Simulation summary

Crystal; Space group; Method; Result
Ti2Ta2Ir; I4/mmm; r2SCAN; "quadrupole coupling size (Ta) 1181 MHz; highest NQR line (Ta) 253 MHz"
BaCoCm2O5; Immm; r2SCAN+U; "quadrupole coupling size (Co) 121 MHz; highest NQR line (Co) 25.6 MHz"
InNbOCl4; C2; r2SCAN+rVV10; "quadrupole coupling size (Nb) 102 MHz; highest NQR line (Nb) 17.0 MHz; field gradient Vzz (O) -1.85 ×10²¹ V/m²; field gradient's asymmetry (O) 0.14; quadrupole coupling size (O) 1.14 MHz; highest NQR line (O) 0.341 MHz"
C10H8CdCl2I2N2; P21/c; r2SCAN+rVV10; "quadrupole coupling size (Cl) 70.8 MHz; highest NQR line (Cl) 35.4 MHz"
Mg3In3Sn; P6_3/m; r2SCAN; "quadrupole coupling size (In) 130 MHz; highest NQR line (In) 21.6 MHz; field gradient Vzz (Sn) 8.15 ×10²¹ V/m²; field gradient's asymmetry (Sn) 0.00"
C6H7IN2S; P-1; r2SCAN+rVV10; "quadrupole coupling size (I) 88.7 MHz; highest NQR line (I) 23.6 MHz"
C18H12Cl2N2O4; P-1; r2SCAN+rVV10; "quadrupole coupling size (Cl) 67.5 MHz; highest NQR line (Cl) 33.8 MHz"
Rb2SrYbAs2; P-4m2; r2SCAN+rVV10; "quadrupole coupling size (Sr) 31.1 MHz; highest NQR line (Sr) 5.18 MHz; field gradient Vzz (As) -5.12 ×10²¹ V/m²; field gradient's asymmetry (As) 0.30; quadrupole coupling size (As) 38.5 MHz; highest NQR line (As) 19.5 MHz"